ωB97M-V//ωB97X-D3(BJ) predicts that the gas-phase dissociation InF3(py)⁺ (in loosely held pieces) → InF2(py)⁺ + F (py: pyridine) (remark: not checked against measurements) has a dissociation energy D_0 of 1.27 eV.
r2SCAN+rVV10//rev-vdW-DF2 gives an adlayer of RuCp on Ru(0001) (1.02 nm² cell) (remark: not checked against measurements) an average formation energy per adsorbate with respect to solid Ru, CH4 gas and H2 gas, 1.0 adsorbates/nm² of 5.45 eV, an average formation energy per adsorbate with respect to solid Ru, CH4 gas and H2 gas, 2.0 adsorbates/nm² of 5.55 eV, an average formation energy per adsorbate with respect to solid Ru, CH4 gas and H2 gas, 2.9 adsorbates/nm² of 5.55 eV and an average formation energy per adsorbate with respect to solid Ru, CH4 gas and H2 gas, 3.9 adsorbates/nm² of 5.66 eV.
PBEsol on HSE06 geometries predicts that the model's 36 Ga atoms bonded to four As in the Al0.25Ga0.75As in a stack of pseudomorphic Al0.25Ga0.75As/GaAs(001) (remark: atoms' shifts narrowly missed their lab check; one small model of the interface; the alloy is an ordered stand-in; includes this model's interface dipole) has an average initial-state gallium 2p core-level binding energy shift with respect to the mean line position within the GaAs of 0.02 eV, a min. initial-state Ga 2p CLS (vs. GaAs interior average) of 0.01 eV and a max. initial-state Ga 2p CLS (vs. GaAs-interior average) of 0.02 eV.
r2SCAN with spin–orbit coupling + Boltzmann transport with a constant mean free path gives CaCdPb (P-62m) (r2SCAN structure) (remark: not checked against measurements) a three-axis-averaged transverse orbital Δρ/ρ(0) at Bℓ = 100 T nm (ℓ the mean free path) of 1.4 %, a three-axis-averaged transverse orbital Δρ/ρ(0) at Bℓ = 1000 T nm (ℓ the mean free path) of 62 %, a longitudinal Lorentz-force magnetoresistance Δρ/ρ_0 (three-axis mean, B × mean free path = 100 T nm) of 0.48 % and a longitudinal Lorentz-force magnetoresistance Δρ/ρ_0 (three-axis mean, B × mean free path = 1000 T nm) of 12 %.
DFT (r2SCAN) gives S on an interstitial site at the 90° Lomer dislocation in silicon (Fd-3m) (Burgers vector 1/2⟨110⟩, line along ⟨110⟩, glide plane (001), core structure: 5/7 ring, one defect per 15.4 Å of line) (remark: this method missed its lab check; the crystal between the cell's cores is strongly sheared) a dislocation binding energy of the defect with charge 0, positive if attractive of 2.86 eV.
transition-state theory on rev-vdW-DF2//r2SCAN+rVV10 gives benzotriazole adsorbed on amorphous Al2O3 with 7.2 OH per nm² (1.11 nm² cell) (remark: not checked against measurements; includes a surface proton's move; one patch of a glass that a learned potential made; the slab has a lower form) an Arrhenius parameter E_a of molecular desorption at 250 °C of 1.30 eV, a log10 of the rate constant for non-dissociative desorption in s⁻¹ at 150 °C of 2.9, a log10 of the rate constant for non-dissociative desorption in s⁻¹ at 250 °C of 5.8, a log10 of the rate constant for non-dissociative desorption in s⁻¹ at 350 °C of 7.8 and a log10 of the rate constant for non-dissociative desorption in s⁻¹ at 450 °C of 9.3.
transition-state theory on HSE06-D3(BJ)//r2SCAN+rVV10 gives the reaction MoCl5 → MoCl4* + Cl* at a full inhibitor layer of aniline (bound by aniline → C6H6N* + H*; 1.4 per nm²), less one molecule per cell, on dried a-SiO2 with strained, exposed Si sites and 1.4 free OH/nm² (1.45 nm² cell, gas at 10 Pa) (remark: not checked against measurements; one patch of a glass that a learned potential made; the slab has a lower form; with estimated vibrations) a log10 of the forward rate per site in s⁻¹ at 400 °C, ignoring the reverse reaction of 4.1.
LAK on r2SCAN geometries predicts that Mg-doped GaN (P63mc, 1.39% of Ga sites substituted, 6.1×10²⁰ cm⁻³) (periodic array of neutral dopants, at the undoped r2SCAN lattice, no spin-orbit coupling) (remark: the same calculation in HSE06 missed its lab check) has an optical band gap widening of the undoped host with the same number of holes in the rigid-band model of 0.170 eV, an optical effective mass of the undoped host at the same hole concentration in the rigid-band approximation of 1.49 m_e and an unscreened plasmon energy of the undoped host at matched hole density in the rigid-band approximation (RBA) of 0.751 eV.